BaMn<sub>2</sub>P<sub>2</sub>, (101) slab, around 7 angstroms thick, outermost phosphorus swapped out for antimony by GGA-PBEsol → density of states within about 0.2 eV of the Fermi level 0.797 states/eV per atom, spin polarisation near the Fermi level -31.83 %, largest spin moment on one atom 2.785 μB
CsCl-type ScAl (110) surface, 21.3 Å slab by r²SCAN → density of states within about 0.2 eV of the Fermi level 0.453 states/eV per atom
Ge2SiC (Pmn21) by optB86b-vdW → density of states within about 0.2 eV of the Fermi level 0.241 states/eV per atom
Lu4IrCuZn2 (R-3m) by GGA-PBEsol (remark: doubtful) → density of states within about 0.2 eV of the Fermi level 0.425 states/eV per atom